{"formula": "Sc₂Y₂CSb₂", "sg": "I4/mmm, tetragonal", "xc": "r2SCAN meta-GGA", "μ_Y [μ_B]": 0.09, "μ_Sc [μ_B]": 0.15, "μ_C [μ_B]": -0.03}